DFT results

We ran DFT (r2SCAN) on Ag2C2O5 (P1) and found that its elastic constant (C45) is 3.2 GPa, its elastic constant (C46) is 0.9 GPa and its elastic constant (C56) is 1.5 GPa.

When Au5ZnIn (Cmcm) is calculated with DFT (r2SCAN), the field gradient Vzz (Zn) is 5.85 ×10²¹ V/m², the field gradient's asymmetry (Zn) is 0.49, the quadrupole coupling size (Zn) is 17.3 MHz, the highest NQR line (Zn) is 4.97 MHz, the field gradient Vzz (In) is -12.6 ×10²¹ V/m² and the field gradient's asymmetry (In) is 0.32.

When orthorhombic Mg$_3$Co$_2$Ga$_3$ (Pnma, #62) is calculated with DFT (r2SCAN), the states at the Fermi level is 0.39 per eV per atom.

We ran DFT (r2SCAN) on Na2AgAsO4 (Pmn21) and found that its formation energy is -1.49 eV/atom.